Calculated properties

HfNb2AlC2 in P63/mmc; DFT-r2SCAN; calculated E<sub>g</sub>^SOC 0.00 eV
Pt5GaP in P4/mmm; DFT-r2SCAN; calculated E<sub>g</sub>^SOC 0.00 eV
Au<sub>5</sub>Sb<sub>4</sub> in I4/m, No. 87; r2SCAN+rVV10; calculated E<sub>g</sub>^SOC 0.00 eV
ScUZr<sub>2</sub>N<sub>4</sub> in P2/m, No. 10; DFT-r2SCAN; calculated E<sub>g</sub>^SOC 0.00 eV